Computed values

At the r2SCAN level, an O atom (bonded to 2 In and 2 Zn; 2.97 Å from the defect) at an O vacancy holding one H (charge +1; as H on metal; the missing O was bonded to 2 In and 1 Ga; nearest metals In at 2.0 Å, Ga at 2.0 Å, In at 2.1 Å, Ga at 3.0 Å and In at 3.5 Å) in low-density a-InGaZnO₄ model with ρ = 5.24 g·cm⁻³ (remark: such values missed their lab check; a learned potential made the glass) shows an electric quadrupole coupling constant C_Q of the O-17 nucleus of 2.92 MHz and a quadrupole asymmetry parameter η of 0.54.
According to HSE06 on r2SCAN geometries, an O atom (bonded to 2 In and 1 Ga at 1.86 to 2.15 Å) in amorphous multicomponent oxide with In, Ga and Zn cations in a mole ratio of 10:1:1 (quenched structure 2, no defects) (remark: such values missed their lab check; a learned potential made the glass) has an electric quadrupole coupling constant C_Q of the O-17 nucleus of 4.30 MHz.